Simulation summary

- (001)-oriented monoclinic HfO2 after surface hydroxylation (7.6 × 10¹⁴ OH/cm² in bridging sites), C atom (in C9H24HfN3; bonded to 2 H, N and C; one of 3 alike) of the adsorbed product of the step O-H* + Hf(NEtMe)4 → O-Hf(NEtMe)3* + HNEtMe, adsorption density 0.95 nm⁻²: PBEsol ΔSCF on r2SCAN+rVV10 geometries (remark: its lab check passed, but had no case like this; the product may have lower forms) C 1s BE (vs. E_vac of the adsorbate-free surface, one-point calibration to experiment) 290.36 eV
- bare Si(100) p(2×2) surface with tilted dimers, C atom (in C2H6N; bonded to 3 H and N; one of 2 alike) of reacted SiH3(NMe2) (split into SiH3 (on Si) and C2H6N (on Si)), adsorption density 0.85 nm⁻²: PBEsol ΔSCF on r2SCAN+rVV10 geometries (remark: its lab check passed, but had no case like this; other products may be lower) C 1s BE (vs. E_vac of the adsorbate-free surface, one-point calibration to experiment) 290.47 eV
- amorphous SiO2 with 4.1 OH per nm², C atom (in C8H18MoN2; bonded to N and 3 C; C-N 1.45 Å, C-C 1.53 Å) of the adsorbed product of the step O-H* + O-Mo(NtBu)2(NMe2)* → (O)2Mo(NtBu)2* + HNMe2 (earlier: Mo(NtBu)2(NMe2)2 binds at O-H and loses NMe2 as HNMe2), coverage 0.69 per nm²: HSE06 ΔSCF on r2SCAN+rVV10 geometries (remark: its lab check passed, but had no case like this; one small patch, and a learned potential made the glass; the surface is metastable, as it has a lower form; the product may have lower forms) C 1s BE (vs. E_vac of the adsorbate-free surface, one-point calibration to experiment) 291.30 eV
- clean (0001) surface of ruthenium, C atom (in C4H10AlO; bonded to 3 H and Al) of reacted AlMe2(OiPr) (split into C4H10AlO (on Ru) and CH3 (on Ru)), adsorption density 0.99 nm⁻²: PBEsol ΔSCF on r2SCAN+rVV10 geometries (remark: its lab check passed, but had no case like this; other products may be lower) C 1s core-level binding energy relative to EF (calibrated against one experimental peak) 283.40 eV
- hydroxylated α-Al2O3(0001) (15.3 bridging OH/nm²), C atom (bonded to 3 H and Al; one of 3 alike) of intact adsorbed AlMe3, adsorption density 0.73 nm⁻²: HSE06 ΔSCF on r2SCAN+rVV10 geometries (remark: its lab check passed, but had no case like this) C 1s BE (vs. E_vac of the adsorbate-free surface, one-point calibration to experiment) 287.64 eV
- p(2×1)-O/Mo(110) (0.5 ML, threefold hollow), C atom (bonded to 3 H and N; C-N 1.48 Å; one of 5 alike) of intact adsorbed HfCp(NMe2)3, adsorption density 0.89 nm⁻²: PBEsol ΔSCF on r2SCAN+rVV10 geometries (remark: its lab check passed, but had no case like this; at best metastable, as a reacted form is lower) C 1s core-level binding energy relative to EF (calibrated against one experimental peak) 285.10 eV
- clean amorphous InGaZnO4, C atom (in C2H6N; bonded to 3 H and N; one of 2 alike) of the adsorbed product of the step Ta(NMe2)5 → Ta(NMe2)4* + NMe2*, adsorption density 0.86 nm⁻²: HSE06 ΔSCF on r2SCAN+rVV10 geometries (remark: its lab check passed, but had no case like this; one small patch, and a learned potential made the glass; the product may have lower forms) C 1s BE (vs. E_vac of the adsorbate-free surface, one-point calibration to experiment) 291.13 eV
- clean (110) surface of tungsten, C atom (bonded to 2 C and S, and to W of the surface) of intact adsorbed PhSH, adsorption density 0.88 nm⁻²: RPBE ΔSCF on r2SCAN+rVV10 geometries (remark: its lab check passed, but had no case like this; at best metastable, as a reacted form is lower) C 1s core-level binding energy relative to EF (calibrated against one experimental peak) 284.70 eV